Computed values

RPBE on rescaled r2SCAN geometries predicts that the V_Al–B complex in tetragonal TiAl (space group P4/mmm) (B with 8 Ti and 4 Al neighbors) (remark: not checked against measurements; run without spin, though r2SCAN would give the crystal moments) has an interstitial B–vacancy binding energy without zero-point correction (positive = attractive) of 1.04 eV and a B–vacancy binding energy (relative to interstitial B, positive for attraction, with r2SCAN ZPE correction) of 1.13 eV.